Computed values

hybrid DFT (HSE06) predicts that K2Zn3H8 (P4bm) has a calculated E_g^dir of 3.80 eV.